Computed values

Compound  Theory  Remark  Result
Σ3 (11-1)/(-1-15)[1-10] asymmetric tilt grain boundary in rock-salt TiN  PBEsol + Landauer transport  the same calculation in r2SCAN missed its lab check on pure metals' clean boundaries; a lower structure may exist  specific resistance 1.83 fΩ m²; mean electron reflection probability for incidence from the (11-1) grain 71.2 %; mean electron reflection probability for incidence from the (-1-15) grain 67.7 %; areal Landauer conductance 0.3805 ×10¹⁵ S/m²
Σ99 (7 7 10)[1-10] symmetric tilt grain boundary in bcc W  LAK + Landauer transport  the same calculation in r2SCAN missed its lab check  specific resistance 1.48 fΩ m²; mean probability of electron backscattering at the interface 52.1 %; areal Landauer conductance 0.3511 ×10¹⁵ S/m²